Simulation summary

[MGGAC] AsBaHHg [P4/nmm, #129], biaxial ε_∥ = -0.5%, (001) plane: density of states within about 0.2 eV of the Fermi energy = 0.053 states/eV per atom